Ni(cyclo[CCHCHCHCH])Cp adsorbed on Ni/Si-terminated NiSi(010) (axes b < a < c) by r2SCAN+rVV10//rev-vdW-DF2 (remark: the same calculation in rev-vdW-DF2 missed its lab check; an adsorbate's ring lies on the surface, and has nearly left its metal) -> formation energy (against Ni(s), CH4(g) and H2(g)) 10.61 eV